Calculated properties

## LaAuS2 [C2/m], (010) surface, 9.2 Å film
r2SCAN+D3(BJ) results
E_vac − E_CBM: 3.51 eV

## triclinic ordered MgPbSe1.5Te0.5 [No. 1], (010) surface, 8.3 Å thick film
HISS+SOC results
E_vac − E_CBM: 3.63 eV